| Formula | Symmetry | Theory | Remark | E_f [eV/atom] |
|---|---|---|---|---|
| Al7NSb6 | I-4m2 | HSE06 | - | -0.19 |
| BiScCl6 | R-3 | WC | doubtful: it includes the strain energy of another functional's geometry | -1.56 |
| KAcCl4 (potassium actinium chloride) | Imma | PBEsol | - | -2.36 |
| FePtF6 (iron platinum fluoride) | P-31c | PBEsol | - | -1.60 |
| C6H10INPbS2 | P-1 | PET-OMAD-S+D3(BJ) (machine-learned potential) | - | -0.22 |
| Mg-Ni-Cu compound Mg2NiCu | Fm-3m | r2SCAN | - | -0.06 |
| K-In compound K2In3 | I4/mmm | AM05 | doubtful: it includes the strain energy of another functional's geometry | -0.12 |
| TaCo4Si5 | P4/mmm | PBEsol | - | -0.46 |
| MnCo4MgAl2 | Pmmm | HSE06 | doubtful: the cell isn't fully relaxed | -0.25 |
| La2NP | P4/nmm | PBEsol | - | -1.35 |
| H2ZnF4 | C2/m | r2SCAN-L | doubtful: it includes the strain energy of another functional's geometry | -1.87 |
| Y2BiTe (yttrium bismuth telluride) | Imma | r2SCAN | - | -1.37 |
| Co-Rh compound CoRh | Pnma | OFR2 | doubtful: it includes the strain energy of another functional's geometry | 0.08 |
| BaPdSe2O6 | C2/c | r2SCAN | - | -1.43 |
| SrCaNi2O4 (strontium calcium nickel oxide) | I4/mmm | PBEsol | doubtful | -1.88 |
| MgIn2Se2Te2 | C2 | PBEsol | - | -0.56 |
| Ag2LiSbSe4 | I-42m | PET-OMAD-S+D3(BJ) (machine-learned potential) | - | -0.20 |
| Ni-Ag-Cu compound NiAgCu2 | P2/m | HSE06 | doubtful: it includes the strain energy of another functional's geometry | 0.19 |
| PbNb2O2F8 | P-1 | rev-vdW-DF2 | - | -2.98 |
| CCrMo | P3m1 | r2SCAN | - | 0.06 |
| Pt7Si (platinum silicide) | Fm-3m | r2SCAN | - | -0.16 |
| Hg4SSe2Te | P4mm | LDA | - | -0.22 |
| NaCu2SbS4 | I-42m | PBEsol | - | -0.40 |
| Cr-Ni-Bi compound CrNi6Bi | P4/mmm | r2SCAN | - | 0.13 |